Computed values

| Compound | Space group | Case | Functional | Calculated bandgap energy [eV] |
|---|---|---|---|---|
| LaNiBi | F-43m | +3.6% shear, axes [001] and [110] | HSE | 0.48 |
| PdPtIn<sub>2</sub> | Immm | - | r²SCAN | 0.00 |
| Ba2SrPbSe4 | P2/m | +1.5% biaxial strain in the (001) plane | B3PW91 | 3.28 |
| molybdenum dinitride | P-6m2 | - | r²SCAN | 1.05 |
| GaAl<sub>4</sub>PAs<sub>4</sub> | Imm2 | - | LDA | 1.46 |
| MgZn<sub>5</sub>S<sub>3</sub>Se<sub>3</sub> | P3m1 | biaxially strained by +2.4% in the (0001) plane | DD-RSH-CAM | 3.36 |
| Rb2SBr4 | I4/mmm | - | r²SCAN | 2.10 |
| CdInPS | R3m | +2.4% strain applied along the [0001] axis | LDA | 0.33 |